First-principles data

With r2SCAN+rVV10, we obtain for non-polar orthorhombic (Pbcn) HfO2 with Si on 6.25% of the cation sites, with the dopants filling adjacent cation planes in turn, normal to the polar phase's b axis (relaxed lattice, Hf30Si2O64 simulation cell) an effective coordination number of Si of 5.7, a mean bond length of Si of 1.825 Å, an effective coordination number of Hf of 5.8, a mean bond length of Hf of 2.078 Å, an effective coordination number of O of 2.8 and a mean bond length of O of 2.050 Å.